Simulation summary

Crystal; Space group; System; Theory; Remark; Result; experiment
Mo2Mn4Ga3C3; Cmcm; no spin; r2SCAN; -; formation energy 0.04 eV/atom; -
Cu2PtO4; C2/m; -; r²SCAN+U; -; magnetic moment per atom 0.00 μ_B/atom; -
Ti4C; R3m, rhombohedral; -; r2SCAN; -; magnetic moment per atom 0.00 μ_B/atom; -
famatinite Cu3SbS4; I-42m; -; HSE06; -; theoretical Eg (direct) 0.43 eV; band gap = 0.74 eV (famatinite, 298 K)
Na4CdO3; P-1; -; GW (G0W0@HSE06); -; theoretical band gap 3.91 eV; -
Sr3RuSb3; Cmce; -; r2SCAN; -; "mass per unit volume 5.23 g/cm^3; energy relative to competing phases 164 meV/atom; cohesive energy 3.60 eV/atom"; -
HgSc5Cr5F30; Amm2, orthorhombic; -; r²SCAN+U; -; "highest magnetic moment on any atom 2.40 μ_B; saturation magnetic polarisation Js 0.00 T; E(lowest non-FM order) − E(FM) -18 meV per magnetic atom"; -
TiTaMn4; F-43m, cubic; -; r2SCAN; -; "highest magnetic moment on any atom 2.23 μ_B; saturation magnetic polarisation Js 0.00 T; abs(P(EF)) 0.00 %"; -
Zr3BN5; P4/ncc, tetragonal; -; r2SCAN; -; "mass per unit volume 6.46 g/cm^3; energy relative to competing phases 209 meV/atom; cohesive energy 6.75 eV/atom"; -
Fr4SrCdPo4; I222, orthorhombic; compare: mixture; RPBE; -; "RPBE equilibrium volume 60.24 A^3/atom; E_form (GGA-RPBE) -0.904 eV/atom"; -
CuFeSc2O5; P-6m2; -; r²SCAN+U; -; "highest magnetic moment on any atom 3.79 μ_B; saturation magnetic polarisation Js 0.00 T; E(lowest non-FM order) − E(FM) -236 meV per magnetic atom"; -
Lu2FeRuC2; Pmmm; -; r2SCAN; -; "highest magnetic moment on any atom 1.75 μ_B; saturation magnetic polarisation Js 0.00 T; abs(P(EF)) 0.00 %; E(lowest non-FM order) − E(FM) -107.4 meV per magnetic atom"; -
B1 scandium arsenide; -; -; MS2; -; "mass per unit volume 4.89 g/cm^3; Fermi-level density of states 0.12 per eV per atom"; -
MnP2 (manganese diphosphide); Pnnm, orthorhombic; -; r²SCAN+rVV10; -; magnetic moment per atom 0.00 μ_B/atom; -
Ba6Si2OS; P2_1/c, monoclinic; -; r²SCAN+rVV10; -; "wavenumber of the most intense Raman band in the region above 50 cm⁻¹ 153 1/cm; differential Raman cross-section per unit volume of the most intense peak above 50 cm⁻¹ 12770.3 10⁻⁹ per cm and steradian; total Raman scattering efficiency above 50 cm⁻¹ (excluding LO modes) 50188.2 10⁻⁹ per cm and steradian; strongest-peak-to-total Raman area ratio A_peak/A_total 25 %; highest Γ-point phonon frequency without LO–TO splitting 267 1/cm"; -
RuV2O5; P2/c, monoclinic; -; r²SCAN+U; -; formation energy -2.03 eV/atom; -
BaCo4N2; P-1, triclinic; -; r2SCAN; the magnetic order is undecided; magnetic moment per atom 1.02 μ_B/atom; -
VO2F (vanadium dioxyfluoride); C2, monoclinic; -; r2SCAN; -; "mass per unit volume 3.62 g/cm^3; cohesive energy 5.43 eV/atom"; -
Zn3SnO5; P6_3/mmc, hexagonal; no spin; r2SCAN; -; formation energy -1.55 eV/atom; -
Sc3AlCrN5; Cm, monoclinic; -; r2SCAN; -; volume 10.6 A^3/atom; -
WSi2B2; Aea2, orthorhombic; -; r2SCAN; -; "mass per unit volume 7.79 g/cm^3; energy relative to competing phases 350 meV/atom; cohesive energy 5.82 eV/atom"; -
BaY2WTe6; P2_1/m, monoclinic; -; r²SCAN+rVV10; -; formation energy -1.24 eV/atom; -
Mn3InGaAs4; Cmmm, orthorhombic; -; r²SCAN+rVV10; -; magnetic moment per atom 0.33 μ_B/atom; -
Sc2O2Te; P6_3/mmc, hexagonal; -; r²SCAN+rVV10; -; formation energy -3.00 eV/atom; -